First-principles data

| Formula | Symmetry | System | Method | Substitution energy [eV] |
|---|---|---|---|---|
| Cu4SrAs2 | P4_2/mnm | point defect Ag_Cu, 1 out of 16 | PBEsol | 0.12 |